Computed values

compound & symmetry & theory & result \\
\hline
MgCdZn2Se4 & I-42m & DFT (PBEsol) & elastic tensor component C33 77.04 GPa; elastic tensor component C44 27.51 GPa; Poisson's ratio from the Hill-averaged bulk and shear moduli 0.339; aggregate compressional wave velocity VP 4.125 km/s; vt (polycrystal) 2.035 km/s; Debye temperature derived from elastic moduli 233.8 K \\
BaCa3S4 & P4/mmm & SevenNet-l3i5+D3(BJ) (machine-learned potential) & bulk modulus B 52 GPa \\